Computed values

P solute at the Σ5(310)[001] STGB in fcc Ir, 1 solute atom per 0.94 nm² / DFT-r2SCAN (remark: not checked against measurements) / surface segregation energy from a substitutional site in bulk Ir, solute at its most stable site on either fracture surface (negative if bound) -4.32 eV